At the r2SCAN on r2SCAN+rVV10 geometries level, a free-standing (-111) film of 6 cation layers cut from monoclinic (P21/c) Hf0.5Zr0.5O2 (Hf and Zr in alternate planes, 2×1 cell, bare, doped with 1 Si for Hf per 88 Å² cell, dopants in the second cation layer) (remark: not checked against measurements) shows a ΔE_sol (reactant α-cristobalite, product m-HfO₂) of 2.223 eV per Si and an E_vac offset change vs. undoped film (dopant-side face − far face) of -0.17 eV.
At the r2SCAN on r2SCAN+rVV10 geometries level, a slab model of the orthorhombic Pca21 ZrO₂ (111) surface (free-standing, 6 cation layers) (polar c direction, each 92 Å² 1×2 cell carrying 2 OH⁻ on its positive polar surface and as many H⁺ on its negative one, with 1 Si in place of Zr in the outermost cation plane on the negative side) (remark: not checked against measurements) shows a ΔE_sol (reactant α-cristobalite, product m-ZrO₂) of 0.679 eV per Si.